We ran r2SCAN on the (001) surface of HfTaC2 (P4/nmm) (9.0 Å film) and found that its work function is 3.30 eV.